First-principles data

- amorphous InGaZnO4 of low density (5.53 g/cm³), O atom (neighbours Ga at 1.84 Å (which has 4 O), In at 2.09 Å (5 O), In at 2.10 Å (4 O)), defect-free, quenched sample 3: LAK ΔSCF on r2SCAN geometries (remark: not checked against measurements; a learned potential made the glass) core-level O 1s binding-energy shift (relative to its element's mean in the defect-free film) 0.52 eV